When YMgSn in I4/mmm is calculated with DFT-r2SCAN, the incompressibility is 61 GPa. We ran DFT-r2SCAN on B1 lithium fluoride and found that its incompressibility is 78 GPa. In experiments on LiF (Fm-3m), the bulk modulus is 65 GPa. When hexagonal B2 Cr2 Si1 in P63/mmc is calculated with DFT-r2SCAN, the incompressibility is 214 GPa. We ran r2SCAN+rVV10 on monoclinic K2 Pb1 S3 in Cc (no spin) and found that its incompressibility is 23 GPa. We ran r2SCAN+rVV10 on monoclinic K2ZnBr4 (dipotassium tetrabromozincate) in P21 and found that its incompressibility is 14 GPa. When Gd2Hf5B10C3 in Cmmm is calculated with DFT-r2SCAN, the incompressibility is 215 GPa. We ran DFT-r2SCAN on orthorhombic Ga1 N1 V3 in Cmcm and found that its incompressibility is 157 GPa. We ran r2SCAN+rVV10 on half-Heusler FeTiTe and found that its incompressibility is 162 GPa.